HSE06 gives ordered Hg0.25Zn0.75Se0.125S0.125Te0.75 [#8] a volume of 28.6 A^3/atom.
PET-MAD-S 1.6 (machine-learned potential) gives W6Mo intermetallic [#139] a volume of 15.9 A^3/atom.
HSE06 predicts that ordered Mg0.5Cd0.5S [#59] has a volume of 19.0 A^3/atom.
r²SCAN gives Mo2NiPd11Zn2 [I4/mmm] a volume of 14.5 A^3/atom.
PBEsol gives Ni3AsS [Pmc21] a volume of 13.5 A^3/atom.
MS1 predicts that KRbCdCl2Br2 [#63] has a volume of 33.7 A^3/atom.
MACE-MPA-0 (machine-learned potential) gives Rb4CuAu3O8 (rubidium copper gold oxide) [#8] a volume of 22.5 A^3/atom.
r²SCAN gives CsLaPbF6 [P321] a volume of 17.2 A^3/atom.